Mo8CuAg (P-1) by DFT (r2SCAN) => average distance from Cu to its 14 nearest neighbors 2.901 Å